Calculated properties

Formula  Space group  System  Method  Remark  Result
germanium-doped Pca2_1 ZrO$_2$ (6.25% of cation sites) with the dopants filling neighbouring cation planes perpendicular to the polar c axis successively  -  mechanically free Zr$_{30}$Ge$_2$O$_{64}$ cell, single-domain switching, spacer layers turning polar and polar layers nonpolar  r²SCAN+rVV10  -  average relative displacement of anions and cations on polarization reversal 0.475 Å; average dynamical charge per anion along the switching path -1.94 e
gas-phase dissociation B(vinyl)Cl2⁻ → B(vinyl)Cl + Cl⁻  -  -  ωB97M-V//ωB97X-D3(BJ)  not checked against measurements  fragmentation energy at 0 K 2.38 eV
the gas-phase reaction IrBr3 → IrBr2 + Br  -  -  a collision-limit estimate on CCSD(T)//PBE0-D3(BJ)  not checked against measurements; a ground state's spin is unsure; spin-orbit coupling is treated only roughly; the program warned about an electronic state  log10 of the upper limit to the high-pressure-limit rate constant (s⁻¹) at 200 °C -3.1; log10 of the upper limit to the high-pressure-limit rate constant (s⁻¹) at 300 °C 0.1; log10 of the upper limit to the high-pressure-limit rate constant (s⁻¹) at 400 °C 2.3
gas-phase reaction MoCl6 + H2O → MoCl5(OH) + HCl  -  -  CCSD(T)//PBE0-D3(BJ)  not checked against measurements; the barrier from the reactants' complex may be much higher  apparent enthalpy barrier of the single step at 298 K, relative to infinitely separated reactants 73.5 kJ mol⁻¹
reaction Al(CH3)3* → Al(CH3)2* + CH3* on Al/Ni-terminated NiAl(110) precovered with 0.6 iPr-amd per nm²  -  1.64 nm² cell, iPr-amd: N,N'-diisopropylacetamidinate  optB88-vdW//rev-vdW-DF2  the same calculation in rev-vdW-DF2 missed its lab check on clean surfaces' barriers; the clean surface's cell may differ in width  ΔE$_{TS}$ relative to the clean surface (gas-phase reference for both) -0.08 eV
Ti-doped β-Ga$_2$O$_3$ (C2/m, 4.17% of Ga sites substituted, 1.6×10²¹ cm⁻³)  -  ordered neutral dopants, site CN = 6 (O neighbors), undoped-host lattice (r2SCAN), site sym. m, w/o SOC  r2SCAN  the same calculation in HSE06 missed its lab check; dopant states pin the Fermi level, so the carrier count is an estimate  calculated bandgap shift upon doping, measured between the host-like band edges 0.144 eV
gas-phase dissociative ionization e⁻ + Ru(PMe3) → Ru⁺ + PMe3 + 2 e⁻  -  -  ωB97M-V//ωB97X-D3(BJ)  not checked against measurements; an atom's spin-orbit lowering may be too small  thermochemical reaction threshold ΔE(0 K) 8.49 eV
an O vacancy in amorphous In-Ga-Zn oxide (In:Ga:Zn = 1:3:6)  -  154-atom sample no. 3  r2SCAN  a learned potential made the glass; not checked against measurements; the RPA puts such levels lower in energy  E$_{CBM}$ − ε(+2/0), each charge state in its own ground-state site -0.09 eV
a-Si$_3$N$_4$ with 4.3 NH$_2$/nm² and 4.3 NH/nm²  -  Mo(CO)6 adsorbed on a full inhibitor layer of methanesulfonic acid (bound by MeSO3H + NH2* → CH3SO3* + NH3; 3.4 per nm²), 1.16 nm² supercell, gas pressure 10 Pa  transition-state theory on r²SCAN+rVV10  not checked against measurements; one patch of a glass that a learned potential made; the slab has a lower form; with estimated vibrations  log10 θ$_{eq}$ of the intact molecule at 250 °C, neglecting reactions -6.9
PF$_2$O* → PFO* + F* on Rh(111)  -  -  r²SCAN+rVV10//rev-vdW-DF2  the same calculation in rev-vdW-DF2 missed its lab check; the slab's lower magnetic state isn't used  activation energy from the adsorbed reactant 1.19 eV
F2 adsorbed on TiN(111), with a full layer of NH in the places of the next N  -  coverage 1.08 per nm², reacted: split into 2 × F (on Ti), 1 F-F bond opened  RPBE  not checked against measurements; an idealized termination  ΔE$_{ads}$, reactive, from the gas phase (exothermic < 0) -6.53 eV
hexagonal Rh$_6$CaAs$_4$  P$\bar{6}$m2  crystal structure from r2SCAN  r²SCAN + Boltzmann transport with a constant relaxation time  this method missed its lab check on Hall coefficients for a constant mean free path  low-field Hall coefficient R$_0$ for H ∥ a at T = 295 K -2.11 ×10⁻¹⁰ m³/C; ordinary weak-field Hall coefficient at 295 K with the field along the c axis (negative for electron-like carriers) 1.11 ×10⁻¹⁰ m³/C; 295 K ordinary Hall coeff. (low field, avg. over directions, − for electrons, + for holes) -1.04 ×10⁻¹⁰ m³/C
gaseous TiHF  -  name: fluorohydridotitanium  r²SCAN-D4//ωB97X-D3(BJ)  not checked against measurements; a ground state's spin is unsure  adiabatic EA 0.65 eV; VDE of the anion 0.69 eV
bare α-Al2O3(0001)  -  recoil ejection of O from the surface, 1.37 nm² slab at 0 K, O launched along the outward normal from 0.14 Å below the top atom, 3 bonds to substrate Al  r²SCAN molecular dynamics  not checked against measurements  estimated kinetic energy remaining in the outward motion of O once free of the surface, given a recoil of 14.14 eV 0.81 eV; estimated kinetic energy remaining in the outward motion of O once free of the surface, given a recoil of 14.33 eV 1.29 eV
Mo(NH$_2$)Cl$_2$* decomposition to Mo(NH)Cl$_2$* + H* over Mo/N-terminated β-Mo$_2$N(001)  -  -  rev-vdW-DF2  this method missed its lab check  activation energy from the adsorbed reactant 1.55 eV
a-WO$_3$ with 4.1 OH/nm² (W native oxide model)  -  full inhibitor layer of 3-hexyne (bound by hexyne + H* → C6H11*), in-plane cell area 1.46 nm², areal density of 2.7 molecules/nm²  r²SCAN+rVV10  one patch of a glass that a learned potential made  HOMO level of the slab relative to vacuum -5.41 eV; lowest unoccupied eigenvalue of the slab, aligned to the vacuum level -4.17 eV